Calculated properties

Formula, Space group, Method, Remark, ω_max(Γ) [cm-1]
HgZn2S2Se, Imm2, Stillinger-Weber (force field), without LO-TO splitting, 447
FeCoNi, P3m1, EAM (force field), without LO-TO splitting, 266
NaGeNO, Pca21, MACE-MPA-0+D3(BJ) (machine-learned potential), without LO-TO splitting, 761
NiCuAl, I4mm, PBE, without LO-TO splitting, 296
CaSiGe, R3m, LDA, without LO-TO splitting, 334
CoNiGeSi, Pmm2, PET-OMat-S (machine-learned potential), doubtful: it relaxed to a cell whose proportions differ from the given one's by over 8%; without LO-TO splitting, 342
GaAlAsSb, R3m, SevenNet-0 (machine-learned potential), without LO-TO splitting, 309
Y2ScInN4, Cm, PBE, without LO-TO splitting, 569
Pd2Pt4Ge3, Amm2, PET-OMat-S (machine-learned potential), without LO-TO splitting, 239
MgMn2Ir, Ama2, MACE-MPA-0 (machine-learned potential), not the ground state; without LO-TO splitting, 349
Ga3PAsSb, P3m1, PET-OMAD-S (machine-learned potential), without LO-TO splitting, 338
Ga2Al2SiO8, C2/m, MACE-MPA-0 (machine-learned potential), without LO-TO splitting, 829
Ru3Co4, C2/m, PET-OMat-S (machine-learned potential), without LO-TO splitting, 239
Ti2N2O, Cmc21, PBEsol, without LO-TO splitting, 870
Na3Li3Cl4I2, P2/m, PET-MAD-S 1.6+D3(BJ) (machine-learned potential), without LO-TO splitting, 299
Sn2SSe3, P21/m, PET-OMat-S+D3(BJ) (machine-learned potential), without LO-TO splitting, 287